DFT results

At the r2SCAN with spin–orbit coupling level, Bi2ScTe6Tl3 in C2/m, No. 12 shows a VB spin splitting of 0.00 meV, a valence-band spin-splitting coefficient α of 0.00 eV Å, a SOC-induced conduction-band spin splitting of 0.00 meV and a spin-splitting coefficient α for conduction electrons of 0.00 eV Å.

At the r2SCAN with spin–orbit coupling level, Ac2CClN3 in Cmmm, No. 65 shows a VB spin splitting of 0.00 meV, a valence-band spin-splitting coefficient α of 0.00 eV Å, a SOC-induced conduction-band spin splitting of 0.00 meV and a spin-splitting coefficient α for conduction electrons of 0.00 eV Å.

According to r2SCAN with spin–orbit coupling, BaCl4Zn in Pnna, No. 52 has a VB spin splitting of 0.00 meV, a valence-band spin-splitting coefficient α of 0.00 eV Å, a SOC-induced conduction-band spin splitting of 0.00 meV and a spin-splitting coefficient α for conduction electrons of 0.00 eV Å.

At the r2SCAN with spin–orbit coupling level, H3P11 in Cm, No. 8 shows a VB spin splitting of 1 meV and a SOC-induced conduction-band spin splitting of 0.00 meV.

At the r2SCAN with spin–orbit coupling level, AcAgMo2O8 in P-3m1, No. 164 shows a VB spin splitting of 0.00 meV, a valence-band spin-splitting coefficient α of 0.00 eV Å, a SOC-induced conduction-band spin splitting of 0.00 meV and a spin-splitting coefficient α for conduction electrons of 0.00 eV Å.

At the r2SCAN with spin–orbit coupling level, AuBiSnTe3 in P21/m, No. 11 shows a VB spin splitting of 0.00 meV, a valence-band spin-splitting coefficient α of 0.00 eV Å, a SOC-induced conduction-band spin splitting of 0.00 meV and a spin-splitting coefficient α for conduction electrons of 0.00 eV Å.

According to r2SCAN with spin–orbit coupling, C20H30N2O6P2 in P-1, No. 2 has a VB spin splitting of 0.00 meV, a valence-band spin-splitting coefficient α of 0.00 eV Å, a SOC-induced conduction-band spin splitting of 0.00 meV and a spin-splitting coefficient α for conduction electrons of 0.00 eV Å.

According to r2SCAN with spin–orbit coupling, F2OSe in P21, No. 4 has a VB spin splitting of 9 meV, a valence-band spin-splitting coefficient α of 0.06 eV Å and a SOC-induced conduction-band spin splitting of 100 meV.

At the r2SCAN with spin–orbit coupling level, BaCaGeSe4 in P21/m, No. 11 shows a VB spin splitting of 0.00 meV, a valence-band spin-splitting coefficient α of 0.00 eV Å, a SOC-induced conduction-band spin splitting of 0.00 meV and a spin-splitting coefficient α for conduction electrons of 0.00 eV Å.

At the r2SCAN with spin–orbit coupling level, PbRb2Se4Th in P2/m, No. 10 shows a VB spin splitting of 0.00 meV, a valence-band spin-splitting coefficient α of 0.00 eV Å, a SOC-induced conduction-band spin splitting of 0.00 meV and a spin-splitting coefficient α for conduction electrons of 0.00 eV Å.

According to r2SCAN with spin–orbit coupling, P2Pb3S8 in P213, No. 198 has a VB spin splitting of 14 meV, a SOC-induced conduction-band spin splitting of 33 meV and a spin-splitting coefficient α for conduction electrons of 0.32 eV Å.

At the r2SCAN with spin–orbit coupling level, CuGaLa2S5 in Cmc21, No. 36 shows a VB spin splitting of 0.00 meV, a valence-band spin-splitting coefficient α of 0.12 eV Å and a SOC-induced conduction-band spin splitting of 0.00 meV.

According to r2SCAN with spin–orbit coupling, O5PbSe2 in P21/c, No. 14 has a VB spin splitting of 0.00 meV, a valence-band spin-splitting coefficient α of 0.00 eV Å, a SOC-induced conduction-band spin splitting of 0.00 meV and a spin-splitting coefficient α for conduction electrons of 0.00 eV Å.

According to r2SCAN with spin–orbit coupling, KNaS3Zr in C2/c, No. 15 has a VB spin splitting of 0.00 meV, a valence-band spin-splitting coefficient α of 0.00 eV Å, a SOC-induced conduction-band spin splitting of 0.00 meV and a spin-splitting coefficient α for conduction electrons of 0.00 eV Å.

At the r2SCAN with spin–orbit coupling level, Cl2FHK4 in P2/m, No. 10 shows a VB spin splitting of 0.00 meV, a valence-band spin-splitting coefficient α of 0.00 eV Å, a SOC-induced conduction-band spin splitting of 0.00 meV and a spin-splitting coefficient α for conduction electrons of 0.00 eV Å.

At the r2SCAN with spin–orbit coupling level, Br8PbSn2Sr in P2/m, No. 10 shows a VB spin splitting of 0.00 meV, a valence-band spin-splitting coefficient α of 0.00 eV Å, a SOC-induced conduction-band spin splitting of 0.00 meV and a spin-splitting coefficient α for conduction electrons of 0.00 eV Å.

At the r2SCAN with spin–orbit coupling level, FeSe2 in Pa-3, No. 205 shows a VB spin splitting of 0.00 meV, a valence-band spin-splitting coefficient α of 0.00 eV Å, a SOC-induced conduction-band spin splitting of 0.00 meV and a spin-splitting coefficient α for conduction electrons of 0.00 eV Å.

According to r2SCAN with spin–orbit coupling, Bi3LaTe6 in P21/m, No. 11 has a VB spin splitting of 0.00 meV, a valence-band spin-splitting coefficient α of 0.00 eV Å, a SOC-induced conduction-band spin splitting of 0.00 meV and a spin-splitting coefficient α for conduction electrons of 0.00 eV Å.

At the r2SCAN with spin–orbit coupling level, MgAs2Se4 in C2/m shows a VB spin splitting of 0.00 meV, a valence-band spin-splitting coefficient α of 0.00 eV Å, a SOC-induced conduction-band spin splitting of 0.00 meV and a spin-splitting coefficient α for conduction electrons of 0.00 eV Å.

According to r2SCAN with spin–orbit coupling, F4GaIn in Cmcm, No. 63 has a VB spin splitting of 0.00 meV, a valence-band spin-splitting coefficient α of 0.00 eV Å, a SOC-induced conduction-band spin splitting of 0.00 meV and a spin-splitting coefficient α for conduction electrons of 0.00 eV Å.

According to r2SCAN with spin–orbit coupling, OSr in P63/mmc, No. 194 has a VB spin splitting of 0.00 meV, a valence-band spin-splitting coefficient α of 0.00 eV Å, a SOC-induced conduction-band spin splitting of 0.00 meV and a spin-splitting coefficient α for conduction electrons of 0.00 eV Å.

At the r2SCAN with spin–orbit coupling level, AcCr2KO8 in P-3m1, No. 164 shows a VB spin splitting of 0.00 meV, a valence-band spin-splitting coefficient α of 0.00 eV Å, a SOC-induced conduction-band spin splitting of 0.00 meV and a spin-splitting coefficient α for conduction electrons of 0.00 eV Å.

At the r2SCAN with spin–orbit coupling level, C14H12N4O4 in P-1, No. 2 shows a VB spin splitting of 0.00 meV, a valence-band spin-splitting coefficient α of 0.00 eV Å, a SOC-induced conduction-band spin splitting of 0.00 meV and a spin-splitting coefficient α for conduction electrons of 0.00 eV Å.

According to r2SCAN with spin–orbit coupling, AmNa5O6 in C2/m, No. 12 has a VB spin splitting of 0.00 meV, a valence-band spin-splitting coefficient α of 0.00 eV Å, a SOC-induced conduction-band spin splitting of 0.00 meV and a spin-splitting coefficient α for conduction electrons of 0.00 eV Å.

At the r2SCAN with spin–orbit coupling level, AuCoO2 in P63/mmc, No. 194 shows a VB spin splitting of 0.00 meV, a valence-band spin-splitting coefficient α of 0.00 eV Å, a SOC-induced conduction-band spin splitting of 0.00 meV and a spin-splitting coefficient α for conduction electrons of 0.00 eV Å.

At the r2SCAN with spin–orbit coupling level, α-quartz BeF2 shows a VB spin splitting of 0.00 meV and a SOC-induced conduction-band spin splitting of 0.00 meV.

At the r2SCAN with spin–orbit coupling level, ClMoS3Se in P-1, No. 2 shows a VB spin splitting of 0.00 meV, a valence-band spin-splitting coefficient α of 0.00 eV Å, a SOC-induced conduction-band spin splitting of 0.00 meV and a spin-splitting coefficient α for conduction electrons of 0.00 eV Å.

According to r2SCAN with spin–orbit coupling, Br3RhTe6 in R-3c, No. 167 has a VB spin splitting of 0.00 meV, a valence-band spin-splitting coefficient α of 0.00 eV Å, a SOC-induced conduction-band spin splitting of 0.00 meV and a spin-splitting coefficient α for conduction electrons of 0.00 eV Å.

At the r2SCAN with spin–orbit coupling level, C10H18 in P21/c, No. 14 shows a VB spin splitting of 0.00 meV, a valence-band spin-splitting coefficient α of 0.00 eV Å, a SOC-induced conduction-band spin splitting of 0.00 meV and a spin-splitting coefficient α for conduction electrons of 0.00 eV Å.

According to r2SCAN with spin–orbit coupling, NbSeSBr2 in P-1 has a VB spin splitting of 0.00 meV, a valence-band spin-splitting coefficient α of 0.00 eV Å, a SOC-induced conduction-band spin splitting of 0.00 meV and a spin-splitting coefficient α for conduction electrons of 0.00 eV Å.

At the r2SCAN with spin–orbit coupling level, InP5 in Pmc21, No. 26 shows a VB spin splitting of 6 meV and a SOC-induced conduction-band spin splitting of 15 meV.

According to r2SCAN with spin–orbit coupling, Br9CaCd2Cs3 in P-3m1, No. 164 has a VB spin splitting of 0.00 meV, a valence-band spin-splitting coefficient α of 0.00 eV Å, a SOC-induced conduction-band spin splitting of 0.00 meV and a spin-splitting coefficient α for conduction electrons of 0.00 eV Å.